AlO₀.₃₃N₀.₇₈ gate dielectric on GaN
functional: r2SCAN
remark: a learned potential made the glass
ρ (insulator): 3.034 g/cm³
insulator's high-frequency relative permittivity ε_∞: 3.930

Sr₀.₈Y₀.₂O₁.₁ gate dielectric on GaN
functional: r2SCAN
remark: a learned potential made the glass
ρ (insulator): 4.396 g/cm³
insulator's high-frequency relative permittivity ε_∞: 3.366